Formula  Symmetry  Theory  Remark  Bulk modulus [GPa]
Pd₄CrTi  C2/m  r²SCAN  not the ground state; doubtful  167
InCuPd₂  P4/mmm  HSE06  -  140
GaBPAs  R3m  PBEsol  -  103
Ba10N4SeS3  P1  PET-OMAD-S (machine-learned potential)  -  35
MgTa₄C₂As  P6̄m2  PET-OMat-S (machine-learned potential)  -  139
Ga₄Bi₄Se₈TeS₃  Pm  PET-MAD-S 1.6+D3(BJ) (machine-learned potential)  -  33
Ca3Fe2O5I2  I4/mmm  MACE-MPA-0 (machine-learned potential)  -  49
VNaCs₂I₆  P3̄m1  PBEsol  -  9
W₂V₃  C2/m  PBEsol  -  247
HgKBr₃  Pm3̄m  PBEsol  -  29
VMo5Si2  P-4m2  MACE-MPA-0 (machine-learned potential)  -  262
Fe6CGe2  P-62m  PBEsol  -  220
Sc2FeIr  P4/mmm  MACE-MPA-0 (machine-learned potential)  -  123
Ni₂Pt₂CoMo₃  Pmmm  PET-OMat-S (machine-learned potential)  -  234
SnZrBr6  C2/m  vdW-DF  -  14
HgBe₃S₄  P4̄3m  PBEsol  -  86
MgScAg2  P4/mmm  r²SCAN  -  76
SnSi5N8  F-43m  PBEsol  -  275
ZnLuGe  P6₃/mmc  r²SCAN  doubtful: it relaxed to a cell whose proportions differ from the given one's by over 8%  90
Nb2Fe7  Fmmm  PET-OMat-S (machine-learned potential)  -  153
Ba₂KRbP₂  P4̄m2  PET-OMat-S (machine-learned potential)  -  24
PbNi₂Dy  Fm3̄m  MACE-MPA-0 (machine-learned potential)  -  93
calcium metaborate  Cccm  MACE-MPA-0 (machine-learned potential)  -  102
Sc₂PSb  P6₃/mmc  r²SCAN  -  85